Computed values

ωB97M-V//r2SCAN+rVV10 gives MoCl5 on non-crystalline Al2O3 with 7.2 F per nm² (coverage 0.90 per nm², reacted: split into MoCl4 (on Al and O) and Cl (on Al), 1 Mo-Cl bond opened) (remark: not checked against measurements; one small patch, and a learned potential made the glass; the surface is metastable, as it has a lower form; other products may be lower) a reactive adsorption energy from the gas (negative if exothermic) of -1.92 eV.
LAK on r2SCAN geometries gives 4H-SiC (P63mc) at a substitutional V doping level of 7.6×10²⁰/cm³ (1.56% of Si lattice sites) (neutral dopant in a periodic supercell, quasi-cubic site with 4 C neighbors, undoped r2SCAN lattice parameters, C_s site symmetry, without SOC) (remark: not checked against measurements; another form is close in energy, and other methods may prefer it) a calculated mean energy of the second-lowest majority-spin V d level in the gap (above the valence band edge) of 2.02 eV, a calculated bottom of the second-lowest majority-spin V d level in the gap (above the valence band edge) of 1.98 eV, a calculated top of the second-lowest majority-spin V d level in the gap (above the valence band edge) of 2.05 eV, a filling of the second-lowest majority-spin V d level in the gap of 0.0 % and a share on V of the second-lowest majority-spin V d level in the gap of 86 %.
RPBE predicts that Pd diffusion along the coincidence interface of Cu(111) with N-terminated TiN(111) (matched at 4:3 surface cells, rotated by 30°, TiN strained by -2.4% and -2.4%) (remark: the same calculation in r2SCAN missed its lab check; an idealized interface) has a segregation energy from its most stable site in bulk Cu (negative if bound) of -0.03 eV.
r2SCAN ΔSCF on r2SCAN+rVV10 geometries predicts that a C atom (in C2H5Zn; bonded to 2 H, C and Zn) of reacted ZnEt2 (split into C2H5Zn (on Ge) and C2H5 (on Si)) on bare Si0.5Ge0.5(100), with buckled dimers (p(2×2)) (coverage 0.82 per nm²) (remark: its lab check passed, but had no case like this; one random arrangement of the alloy; other products may be lower) has a core-level C 1s binding energy (from the vacuum level of the adsorbate-free surface, calibrated to one measured line) of 288.79 eV.
LAK on r2SCAN geometries gives an O atom (bonded to 2 In and 1 Ga; 3.34 Å from the defect) (the higher in coupling of 2 such) at an O vacancy with one H 3.4 Å away (charge -1; as H on metal; the missing O was bonded to 3 In and 1 Ga; the metals nearest to the vacant site are In at 1.5 Å, In at 2.0 Å, Ga at 2.2 Å, In at 3.3 Å and Ga at 3.6 Å) in a-In-Ga-O (cation ratio In:Ga = 1:1) (remark: such values missed their lab check; a learned potential made the glass; metals trap two of the electrons, and in HSE06 such forms are almost never as stable as charge +1) a quadrupole coupling C_Q of ¹⁷O of 4.93 MHz.
r2SCAN+rVV10 gives a surface Zr atom (bonded to 6 O; 0.9 Å below the adsorbate-free surface's top heavy atom) beside reacted acetylacetone (enol) (split into C5H7O2 (on Zr) and H (on O)) on clean m-ZrO2(001) (adsorbate coverage of 0.93 per nm²) (remark: the surface is metastable, as it has a lower form; other products may be lower) a shortest bond length Zr-O of 2.05 Å and a longest bond length Zr-O of 2.25 Å.
HSE06 on r2SCAN geometries gives an In atom (bonded to 5 O and 1 H; to 6 O without the defect; 2.36 Å from the defect) at an O vacancy holding one H (charge +1; as H on metal; the missing O was bonded to 3 In; nearest metals In at 2.0 Å, In at 2.5 Å, In at 3.2 Å, In at 3.3 Å and Ga at 3.5 Å) in amorphous In-Ga-Zn-O (In:Ga:Zn = 3:2:1) (remark: such values missed their lab check, which had only other elements; a learned potential made the glass) a quadrupole coupling C_Q of ¹¹⁵In of 237 MHz.
HISS + transition-state theory with r2SCAN prefactors predicts that H_i in amorphous InGaZnO4 (168-atom supercell, sample 5) (remark: a learned potential made the glass; the activation energy is too high, to judge by measurements) has a log10 of the defect's diffusivity in cm²/s (at 100 °C, Fermi level at the conduction band minimum, with trapping at charge -1) of -20.9 and a log10 of the defect's diffusivity in cm²/s (at 200 °C, Fermi level at the conduction band minimum, with trapping at charge -1) of -17.1.
r2SCAN+rVV10 on rev-vdW-DF2 geometries gives an ordered monolayer of the thiol C4H10S (R-SH → RS* + ½ H2, R = butyl) on bare Re(0001) (3.81 molecules per nm², 1 per cell) (remark: this kind of calculation missed its lab check; such changes were mostly too negative) a change in work function on coating of -2.21 eV.
r²SCAN gives Cu diffusion along the coincidence interface of Ru(0001) with Ti-terminated TiN(111) (matched at 16:13 surface cells, rotated by 13.9°, TiN strained by 0.3% and 0.3%) (remark: this method missed its lab check; an idealized interface) an activation energy including any defect formation (along [2-1-10]) of 3.93 eV, an activation energy including any defect formation (along [01-10]) of 3.93 eV, an activation energy in the easiest direction minus the bulk's of -0.82 eV and an activation energy in the easiest direction minus the bulk's, plus the segregation energy of -1.44 eV.
r²SCAN predicts that Cl on S's site next to O on S's site in 2H-MoS2 (space group P63/mmc) (2H polytype, at the measured lattice, charge 0, Cs symmetry, local vibrational mode: the highest of 3, mainly a stretch of Mo-O) has a harmonic wavenumber of 521 cm-1 and a harmonic wavenumber (¹⁸O in place of ¹⁶O at the defect's O) of 498 cm-1.
rev-vdW-DF2 gives the band of the C-H stretch of CH bonded to two C and O (one mode per cell) at the reacting site after the step AlMe2(OiPr) → AlMe(OiPr)* + Me* on bare Mo(110) surface (simulation cell of 1.1 nm²) (remark: such values missed their lab check in r2SCAN+rVV10; the product may have lower forms) a harmonic wavenumber of 2684 cm-1.
r2SCAN on r2SCAN+rVV10 geometries gives an N atom (bonded to 2 H and C, and to Ta of the surface) of intact adsorbed aniline on pristine Ta(110) (adsorbate coverage of 0.81 per nm²) a Bader charge of N (ground state) of -1.33 e, a Bader charge of N (with the core hole, counting its charge) of -1.35 e and an adsorbate's gain of Bader electrons with the core hole (which overstates the charge transfer) of 0.67.
DD-r2SCAN gives the complex formed by a substitutional Ta impurity at the Hf site and a substitutional Y impurity at the Zr site in HfZrO4 (space group Pc) (ordered alloy, lowest-energy configuration for each charge state) (remark: the supercell may bias an open shell's anisotropy; not checked against measurements) a lowest principal value of the elastic dipole (positive if it expands the crystal) (charge -1, Fermi level at the valence band top) of 3.2 eV, a middle principal value of the elastic dipole (positive if it expands the crystal) (charge -1, Fermi level at the valence band top) of 9.2 eV and a highest principal value of the elastic dipole (positive if it expands the crystal) (charge -1, Fermi level at the valence band top) of 11.2 eV.
optB88-vdW//rev-vdW-DF2 gives the reaction Cu(P(CH3)3)(acac)* → Cu(P(CH3)3)* + acac* on Al-terminated θ-CuAl2(001) precovered with 8.2 O per nm² (1.83 nm² cell, acac: acetylacetonate) (remark: the same calculation in rev-vdW-DF2 missed its lab check on clean surfaces' barriers; the surface itself rearranges; the layer rearranges into a lower form than its reference; it may split as it lands; the layer has a lower arrangement that the search missed; the saddle has no imaginary mode on a rigid slab; counts from the reactant's rearranged layer; the search may have missed a lower arrangement of the layer; the saddle is mainly another motion than the bond's breaking) an activation barrier from the adsorbed reactant of 0.09 eV.
r2SCAN+rVV10 predicts that the reaction Br(g) → Br(surface) on clean ZrN(100) surface after uptake of 7.2 Br atoms/nm² (cell area 0.84 nm²) (remark: not checked against measurements) has a mean reaction energy (from zero up to this coverage) of -3.89 eV.
r²SCAN gives mode I cleavage on (100) in BeTe (space group F-43m) (cleavage between adjacent Be and Te planes spaced 1.42 Å apart) a density of broken bonds of 12.5 per nm² and a longitudinal elastic stiffness along the plane's normal of 101 GPa.
RPBE on r2SCAN geometries predicts that one impact of a neutral 25 eV Xe atom on Si(100)-(2×1):Cl with one Cl per dimer Si atom (θ_i = 0°, b = 1.91 Å from Si at −1.2 Å and 0.14 Å from Si at −2.5 Å relative to the top, T_slab = 0 K, at max force on the projectile) (remark: not checked against measurements; one trajectory, not a mean) has a potential energy (relative to the slab at rest and the projectile far away) of 10.03 eV.
HSE06 predicts that the complex formed by a substitutional F impurity at the N site and a substitutional Ge impurity at the Ga site in wurtzite GaN (spin magnetic moments of 1 and 0 μB in charge states +2 and +1, respectively) (remark: one charge is never the lowest (negative U); the pair isn't bound at some charges) has a mass-weighted displacement ΔQ between the charge states (+2/+1) of 2.73 amu^½ Å and a largest displacement of an atom between the charge states (+2/+1) of 0.34 Å.
PBEsol gives a single oxygen atom on the (111) face of gold (remark: not checked against measurements) an adsorption energy from the free atom (negative if bound) of -3.649 eV.
HISS gives O on N's site in Si2N2O (space group Cmc21) (net spin 1 μB at charge -2 and 0 μB at charge -3) (remark: one charge is never the lowest (negative U); one vibration describes it poorly; such values missed their lab check) a Huang Rhys factor (charge -2, from the geometry of charge -3) of 36, an effective phonon energy (charge -2, along the -2/-3 configuration coordinate) of 50 meV, a Huang Rhys factor (charge -3, from the geometry of charge -2) of 43, an effective phonon energy (charge -3, along the -2/-3 configuration coordinate) of 28 meV and an emission width at 0 K (hole capture at charge -3) of 0.54 eV.
r²SCAN predicts that an In atom (bonded to 5 O; 3.25 Å from the defect) at interstitial H (charge +1; as a hydroxyl; nearest metals In at 2.5 Å, In at 2.6 Å, In at 2.6 Å, In at 2.7 Å and In at 3.2 Å) in amorphous In-Ga-Zn-O (In:Ga:Zn = 10:1:1) (remark: such values missed their lab check, which had only other elements; a learned potential made the glass) has a quadrupole coupling C_Q of ¹¹⁵In of 251 MHz and a field-gradient asymmetry η of 0.80.
r2SCAN+rVV10 predicts that 4-atom Nb cluster on α-SiO2(101) (cristobalite) with a surface F density of 4.9 nm⁻² (lowest-energy isomer identified, without surface reaction) (remark: this method missed its lab check; rests on an intact structure that is metastable against reacting with the surface) has a binding energy per atom against isolated adatoms (positive if bound) of 3.07 eV, an energy to detach one atom as an isolated adatom of 4.16 eV, an energy per atom relative to the bulk metal of 3.24 eV, a binding energy per atom against free atoms (positive if bound) of 3.52 eV and an energy to split into adsorbed clusters of 2 and 2 atoms of 4.28 eV.
r²SCAN predicts that the O atom (of those within 4 Å) whose 1s level changes most at an O vacancy (charge 0) in a-Ga-Zn-O (cation ratio Ga:Zn = 5:1) (remark: such values missed their lab check; a learned potential made the glass; some sites include a lasting rearrangement of the glass) has a size of the quadrupole coupling C_Q of ¹⁷O (mean over 32 sites) of 4.53 MHz, a size of the quadrupole coupling C_Q of ¹⁷O (lowest of 32 sites) of 1.47 MHz, a size of the quadrupole coupling C_Q of ¹⁷O (highest of 32 sites) of 6.00 MHz, a scatter (1σ) of the size of the quadrupole coupling C_Q of ¹⁷O (over 32 sites) of 1.31 MHz, a size of the quadrupole coupling C_Q of ¹⁷O (mean over the 3 sites where it's bonded to 2 Ga) of 5.20 MHz and a size of the quadrupole coupling C_Q of ¹⁷O (mean over the 14 sites where it's bonded to 2 Ga and 1 Zn) of 4.99 MHz.
RPBE//r2SCAN+rVV10 predicts that the reaction HF(g) → F(surface) + 1/2 H2(g) on F adsorbed on clean Rh(111), coverage 4.0 nm⁻² (cell area 0.75 nm²) (remark: r2SCAN+rVV10 missed its lab check; r2SCAN+rVV10's magnetism here may be an artefact) has a mean reaction energy (from zero up to this coverage) of 0.48 eV.
HISS gives defect complex of an oxygen vacancy and an added hydrogen atom near the a-HfO2/a-SiO2 heterointerface (z = 5.5 Å into amorphous SiO2, with z = 0 at interface 1) (remark: one site in one model; not checked against measurements) a passivation reaction energy (negative if exothermic) exchanging atoms with H2 molecules (Fermi level at mid-gap of amorphous HfO2) of 0.14 eV.
PBEsol gives a 5-atom Mn cluster on Cu(100) (unreacted with the surface) (remark: the same calculation in r2SCAN+rVV10 missed its lab check) an energy of the heaped or upright form less the flat-lying form of 0.66 eV.
r2SCAN+rVV10 predicts that a wurtzite Al0.67Sc0.33N(0001) capacitor with short-circuited Mo(110) electrodes (8 cation planes thick, ordered alloy with zigzag chains of the rarer cation, bcc Mo strained to fit the film, single domain, with 1/3 O added for each outermost cation at its top interface, polarized toward the top interface, planes counted from the interface that the polarization points away from) (remark: not checked against measurements; an interface reacted) has a density of states at the Fermi level in cation plane 1 of 0.046 per eV per cation, a density of states at the Fermi level in cation plane 2 of 0.0048 per eV per cation, a density of states at the Fermi level in cation plane 3 of 0.00064 per eV per cation, a density of states at the Fermi level in cation plane 4 of 8.4e-05 per eV per cation, a density of states at the Fermi level in cation plane 5 of 7.9e-05 per eV per cation and a density of states at the Fermi level in cation plane 6 of 0.00061 per eV per cation.
DD-PBE0 gives interstitial H in amorphous In-Sn-Zn oxide (In:Sn:Zn = 3:1:2) (mean over sites, Fermi level at the conduction band minimum, against ½H2) (remark: a learned potential made the glass; not checked against measurements; some of its traps are shallow in r2SCAN, and may ionise in a larger cell) a formation energy (charge -1) of 0.44 eV.
r2SCAN molecular dynamics gives one impact of a neutral 50 eV Ar atom on β-Si3N4(0001) (6.0 NH2, 6.0 NH per nm²) after NH2 → F exchange at 4.0 per nm² (normal impact, aimed 0.1 Å from the top Si atom, perpendicular distances of the path 0.54 Å to H 0.8 Å above the top and 0.95 Å to N level with the top, slab temperature 0 K, depth zero at the host's highest atom, positive into the slab, negative above) (remark: one trajectory, not a mean) a kinetic energy of the projectile (at 29.5 fs) of 15.60 eV, a kinetic energy of the projectile (at 31.7 fs) of 10.72 eV, a kinetic energy of the projectile (at 57.2 fs) of 2.53 eV, a kinetic energy of the projectile (at 74.9 fs) of 2.66 eV, a kinetic energy of the projectile (at 92.5 fs) of 2.95 eV and a kinetic energy of the projectile (at 126 fs) of 3.06 eV.
r²SCAN gives an O atom (bonded to 2 Ga and 1 Zn; 3.07 Å from the defect) at an O vacancy holding one H (charge -1; as H on metal; the missing O was bonded to 3 Ga; nearest metals Ga at 1.6 Å, Ga at 1.7 Å, Ga at 2.2 Å, Zn at 3.3 Å and Ga at 3.5 Å) in a-Ga-Zn-O (cation ratio Ga:Zn = 2:1) (remark: such values missed their lab check; a learned potential made the glass; metals trap two of the electrons) a quadrupole coupling C_Q of ¹⁷O of 4.59 MHz and a field-gradient asymmetry η of 0.09.
rev-vdW-DF2//r2SCAN+rVV10 predicts that the etch step (*As)2(*AsCl)InCl → the surface without it + InCl(g) (InCl leaving; once the site has reacted with 1 Cl2) on (110)-oriented InAs with a clean surface (cell area 1.57 nm²) (remark: not checked against measurements; it's only for a move to another site; other bonds change too) has a reaction energy (to the adsorbed products, before desorption) of 1.04 eV.